First-principles data

gaseous Cr(CO)5(NH3), name: amminepentacarbonylchromium by PBE0-D3(BJ)//ωB97X-D3(BJ) (remark: not checked against measurements) -> vertical first electron affinity 0.59 eV, adiabatic electron affinity (AEA) with the anion as a loose complex of fragments 1.18 eV, anion VDE (anion is a weakly bound complex of fragments) 2.56 eV